Simulation summary

According to r2SCAN and r2SCAN+rVV10, r-BN [R3m] (remark: signs depend on the cell's orientation) has an ions' part of the Pockels coefficient (r22) of -1.25 pm/V, an ions' part of the Pockels coefficient (r33) of -0.35 pm/V, an ions' part of the Pockels coefficient (r51) of 0.12 pm/V and an ions' part of the Pockels coefficient (r13) of 0.06 pm/V.